AgBi8Sc7B16O48 in P-1
functional: r2SCANh
remark: with spin-orbit coupling
E_hull (compound itself excluded from the hull): 21 meV atom⁻¹

Hf3SnO8 in C2/c
functional: r2SCAN
E_hull (compound itself excluded from the hull): 36 meV atom⁻¹

HfCu3LiTe4 in P-43m
functional: r2SCAN
E_hull (compound itself excluded from the hull): 36 meV atom⁻¹

Al2NiGeO6 in R3
functional: r2SCAN+U
E_hull (compound itself excluded from the hull): 38 meV atom⁻¹

Ti9C7Bi2 in P-3m1
functional: r2SCAN
remark: with spin-orbit coupling
E_hull (compound itself excluded from the hull): 74 meV atom⁻¹